Within RPBE ΔSCF on r2SCAN+rVV10 geometries, a surface Co atom (bonded to 9 Co, and to 2 N of the adsorbate; level with the adsorbate-free surface's top heavy atom) beside intact adsorbed N2O on pristine Co(0001) (coverage 1.19 per nm²) (remark: its calibration, in a metal, may not carry over; at best metastable, as a reacted form is lower; about the mean of a spin-split line) is found to have a Co 2p3/2 binding energy (referenced to the Fermi level, calibrated to one measured line) of 778.15 eV.